HSE06 gives Pb substituting for Ge in GeF2 [P212121] (1 in 8) a calculated maximum gap around the Fermi energy of 5.144 eV and a calculated HOMO-LUMO gap of 5.144 eV.
HSE06 predicts that a neutral S-on-W antisite (site 2 of 3) in W3MoS2Te6 [Pmm2] (48-atom cell) has a calculated maximum gap around the Fermi energy of 0.500 eV and a calculated HOMO-LUMO gap of 0.500 eV.
TASK predicts that a (100)-oriented RbBa2TaO5 surface [Immm] (slab thickness = 8.1 Å) has an IP of 3.21 eV.
LDA gives a neutral Y vacancy (14-fold site) in Y4O [Pm-3m] (Y-rich limit, 35-atom supercell) (remark: doubtful: it includes the strain energy of another functional's geometry) a formation energy E_f of 2.30 eV.
r2SCAN gives substitutional Si on the B site (site 5 of 5) in SrCaH2B5O10Cl [P1] (1 out of 10) a net μ_spin per cell of 0.999 Bohr magnetons and a maximum local spin moment of 0.242 Bohr magnetons.
r²SCAN+rVV10 gives a neutral Br vacancy (next to 1 Ca and 2 Pb) in a sheet of CaPb2Br6 (27-atom simulation cell) a net μ_spin per cell of 1 Bohr magnetons and a maximum local spin moment of 0.180 Bohr magnetons.
vdW-DF-C09 gives a (100)-oriented RbAgO2 surface [C2/c] (slab thickness = 6.5 Å) an IP of 2.77 eV.
PBEsol predicts that As substituting for Te in a sheet of Hf2S3Te (1 in 6) has a calculated HOMO-LUMO gap of 0.000 eV.